{"formula": "single molybdenum atom on the (110) face of copper", "xc": "RPBE", "remark": "the same calculation in r2SCAN+rVV10 missed its lab check on barriers; the adatom is metastable, as it's lower once it enters or rearranges the surface; functionals disagree on its spin", "hopping barrier along the easiest diffusion direction [eV]": 0.154, "ΔE_hop, second easiest direction [eV]": 1.227, "adatom–surface atom exchange barrier, Eex [eV]": 0.160}